First-principles data

[r²SCAN] Ag8Zn intermetallic (I4/mmm): shortest Ag–Ag bond length = 2.83 Å, Ag–Zn nearest-neighbor distance = 2.86 Å
[r²SCAN] silver palladium rhodium oxide Ag2Pd2RhO6 (C2/m): Pd–O nearest-neighbor distance = 2.02 Å, Rh–O nearest-neighbor distance = 2.03 Å, Ag–O nearest-neighbor distance = 2.08 Å
[r²SCAN] sodium calcium rhenium oxide Na2Ca2ReO6 (C2/m): Re–O nearest-neighbor distance = 1.93 Å, Ca–O nearest-neighbor distance = 2.29 Å, Na–O nearest-neighbor distance = 2.35 Å
[r²SCAN] SrNi5Sn2 intermetallic (Immm): shortest Ni–Ni bond length = 2.36 Å, Ni–Sn nearest-neighbor distance = 2.50 Å, Sr–Ni nearest-neighbor distance = 3.14 Å